Calculated properties

CMgNbSc2 [P4/mmm, #123]; r2SCAN meta-GGA; absorption cross section per unit volume of a small sphere in water from 400 to 700 nm: 17 μm²/μm³; absorption cross section per unit volume of a small sphere in water from 700 to 1350 nm: 7.2 μm²/μm³
Ir2MnTi [P4/mmm, #123]; r2SCAN meta-GGA; absorption cross section per unit volume of a small sphere in water from 400 to 700 nm: 7.4 μm²/μm³; absorption cross section per unit volume of a small sphere in water from 700 to 1350 nm: 3.1 μm²/μm³